r²SCAN run on tetragonal Ga1 Rh6 Zr1 (P4/mmm) finished: electronic density of states near the Fermi level (within about 0.4 eV) = 0.819 states/eV per atom
HSE03 run on tetragonal Ta1 V2 W3 (P4/mmm), neutral interstitial C (Cᵢ), 24-atom cell finished: electronic density of states near the Fermi level (within about 0.4 eV) = 0.589 states/eV per atom
HSEsol run on Sr2MgIn3Al4 (P-4m2), Cd substituting for Al (site 1 of 3), 1 in 16 finished: electronic density of states near the Fermi level (within about 0.4 eV) = 0.221 states/eV per atom
HSE12 run on Zr2Si (I4/mcm), Rh substituting for Zr, 1 in 16 finished: electronic density of states near the Fermi level (within about 0.4 eV) = 0.392 states/eV per atom
HSE run on Nb2VW (P4/mmm), Fe substituting for V, 1 in 8 (remark: not the ground state; doubtful) finished: electronic density of states near the Fermi level (within about 0.4 eV) = 0.931 states/eV per atom
r²SCAN+SOC run on tetragonal As3 Cu4 La2 (I-4m2) finished: electronic density of states near the Fermi level (within about 0.4 eV) = 0.450 states/eV per atom
r²SCAN run on cubic Co1 F6 Hf1 (Fm-3m) finished: electronic density of states near the Fermi level (within about 0.4 eV) = 0.518 states/eV per atom, spin polarisation near the Fermi level = -100 %, maximum atom-resolved spin moment = 2.715 Bohr magnetons
GGA-PBEsol run on tetragonal Hf1 N8 Nb2 Ti5 (I4/mmm) finished: electronic density of states near the Fermi level (within about 0.4 eV) = 0.442 states/eV per atom
GGA-PBEsol run on rhombohedral Co3 Cu1 Ni2 S8 (R3m), neutral Cu antisite on the Co site (Cu_Co), 28-atom cell finished: electronic density of states near the Fermi level (within about 0.4 eV) = 0.552 states/eV per atom
rVV10 run on RuCo4Cu9 (P-6m2), Ag substituting for Cu (site 4 of 5), 11.1% Ag finished: electronic density of states near the Fermi level (within about 0.4 eV) = 0.825 states/eV per atom, spin polarisation near the Fermi level = -44.57 %, total magnetic moment per cell = 5.754 Bohr magnetons, maximum atom-resolved spin moment = 1.522 Bohr magnetons
GGA-PBEsol run on CrPdAu2 (P4/mmm), neutral Pd vacancy, 32-atom cell finished: electronic density of states near the Fermi level (within about 0.4 eV) = 0.676 states/eV per atom, spin polarisation near the Fermi level = 77.27 %, total magnetic moment per cell = 33.17 Bohr magnetons, maximum atom-resolved spin moment = 3.617 Bohr magnetons
HSE03 run on orthorhombic Mo2 S8 Ti1 W1 (Pmm2), neutral S vacancy (V_S) (next to 2 Mo and 1 W), 24-atom cell finished: electronic density of states near the Fermi level (within about 0.4 eV) = 0.247 states/eV per atom
OFR2 run on monoclinic As3 P3 Sr2 (Cm) finished: electronic density of states near the Fermi level (within about 0.4 eV) = 0.069 states/eV per atom
GGA-PBEsol run on rhombohedral In4 Mg1 Mn1 S8 (R3m), Ga at the In position (Ga_In) (4-fold site), 1 in 8 (remark: not the ground state) finished: electronic density of states near the Fermi level (within about 0.4 eV) = 0.127 states/eV per atom, spin polarisation near the Fermi level = 66.35 %, total magnetic moment per cell = 9.855 Bohr magnetons, maximum atom-resolved spin moment = 4.234 Bohr magnetons
HSE run on tetragonal Ag1 Au1 Ba4 N2 Rh2 (I4/mmm) finished: electronic density of states near the Fermi level (within about 0.4 eV) = 0.343 states/eV per atom, Voigt–Reuss–Hill shear modulus = 29.38 GPa, Young's modulus E in the Hill approximation = 75.88 GPa, frequency of the highest optical mode at Γ in the computed cell = 747.3 1/cm, excess enthalpy over a mechanical mixture of P4/mmm Ba₂RhAgN and P4/mmm Ba₂RhAuN = -0.121 meV per atom, ν_VRH = 0.291
r²SCAN run on Ba2Pt3PdZn4 (P-4m2), neutral Zn vacancy (site 3 of 3), 30-atom cell finished: electronic density of states near the Fermi level (within about 0.4 eV) = 0.284 states/eV per atom